Computed values

hydroxyl-terminated wurtzite ZnO(0001) with bridging OH at a surface density of 5.6 nm⁻², surface Zn atom (bonded to 4 O; 1.3 Å below the adsorbate-free surface's top heavy atom; Zn-O 1.96 to 2.02 Å; one of 2 alike) beside the adsorbed product of the step O-H* + O-GaMe2* → (O)2GaMe* + CH4 (earlier: GaMe3 binds at O-H and loses Me as CH4), coverage 0.92 per nm² | PBEsol ΔSCF on r2SCAN+rVV10 geometries (remark: its lab check passed, but had no case like this; the slab has an unscreened polarization field; the slab's own field lowers the top's lines by roughly 0.2 eV against the substrate's; its calibration, in a metal, may not carry over; the product may have lower forms) | BE(Zn 2p3/2) relative to E_vac of the surface prior to adsorption (single-line experimental calibration) 1023.93 eV